formula; symmetry; theory; heat of formation [eV per atom]
KIrTe2; P-3m1; RPA@r2SCAN; -0.63